According to OFR2, InAgCu6Ni4Sn4 in C2/m (remark: doubtful: it includes the strain energy of another functional's geometry) has a mixing energy relative to AgCu₃Ni₂Sn₂ and InCu₃Ni₂Sn₂ in the R-3m structure of 15.73 meV per atom.